Compound, Case, Functional, Remark, "Stable defect charge at EF − EV = 0, with EV that of a-InGaZn4O7 [e]", Defect charge state with the Fermi level at the conduction band edge of amorphous InGaZn4O7 [e]
O_i near the a-HfO2/a-InGaZn4O7 interface, "d = 0.3 Å from interface 2 into the a-HfO2, bonded to 1 O (charge +2), bonded to 1 Hf, 1 In and 1 Zn (charge -2)", HSE06, one site in one model; shallow levels aren't counted; includes a wider rearrangement of the stack; the defect moves or rebonds away from this site; its depth differs with its charge, 2, -2